Compound  Space group  Method  Formation enthalpy [eV/atom]  observed
rock-salt lanthanum monotelluride  -  DFT (PBE)  -1.6  formation enthalpy = -279.2 kJ/mol, or -1.447 eV/atom (298 K, Knudsen effusion mass spectrometry)
monoclinic MoWK₂O₆  C2/m  r2SCAN+U  -2.2  -
orthorhombic CuLiSbO₄  Imma  DFT (r2SCAN)  -1.5  -
monoclinic CoCuF₆  C2/m  r2SCAN+U  -1.9  -
orthorhombic chlorine(IV) oxide  Pbca  r2SCAN+D4  0.1  -
monoclinic AuS₂I  C2/m  r2SCAN+D4  0.0  -
tetragonal BiHf₂  I4/mmm  DFT (PBE)  -0.1  -
monoclinic MoNbLaKO₆  C2/m  DFT (r2SCAN)  -2.8  -